DFT results

1. monoclinic BeGeAsP (Pm, no. 6): AM05 (remark: doubtful: it includes the strain energy of another functional's geometry) enthalpy of mixing ΔH_mix from the R3m end members BeGeAs2 and BeGeP2 7.143 meV/atom